compound & system & functional & remark & NQCC C_Q for ¹⁷O [MHz] & η (EFG) \\
\hline
amorphous In-Ga-Zn oxide (In:Ga:Zn = 5:1:6) & O atom (bonded to 2 In and 1 Zn; 3.96 Å from the defect) at interstitial H (charge -1; as a hydroxyl; nearest metals Zn at 2.3 Å, In at 2.6 Å, In at 2.8 Å, Zn at 2.9 Å and In at 2.9 Å) & r²SCAN & such values missed their lab check; a learned potential made the glass; it may ionize in a larger cell; metals trap two of the electrons, and in HSE06 such forms are almost never as stable as charge +1 & 3.13 & 0.60 \\